Computed values

CdZn₅ in Cmmm by GGA-PBEsol => DOS within ~0.2 eV of E_F 0.302 states/eV per atom
PbZrO₃ in Amm2 by HSE => theoretical direct band gap 3.986 eV
TiTaFeNi in F-43m by MACE-MPA-0 (machine-learned potential) (remark: without LO-TO splitting) => ω_max(Γ) 216 1/cm
VCo₃ in Pm3̄m, +3% biaxial strain in the (111) plane, other dimensions held by PET-MAD-S 1.6 (machine-learned potential) => energy relative to the unstrained structure 32.80 meV per atom, average in-plane stress (tensile positive) 15.56 GPa
Hf₅In₂N₃ in R3̄m by GGA-PBEsol => DOS within ~0.2 eV of E_F 0.357 states/eV per atom
CuH₃NBr in P2₁ by GGA-PBEsol => CBM effective mass 0.34 m_e
La₈P₃NS₃ in R3̄m by GGA-PBEsol => DOS within ~0.4 eV of E_F 0.602 states/eV per atom
CuInSe₂ in C2/m, P2/m order with 50% unlike pairs by GAM => DOS within ~0.4 eV of E_F 0.409 states/eV per atom
Ge₅Te₆ in R3̄m, +2% biaxial strain in the (0001) plane by r2SCAN+rVV10 => cell volume per atom 27.4 Å^3/atom
Ti₂IrPtCu₂Al₂ in P4̄m2 by DFT-LDA (remark: doubtful: it includes the strain energy of another functional's geometry) => ΔH_f -0.70 eV/atom
MgCd₂Zn₃Te₆ in Cm by GGA-PBEsol => CBM effective mass 0.09 m_e
CoCuAl₄ in C2/m by GGA-PBEsol => cell volume per atom 13.3 Å^3/atom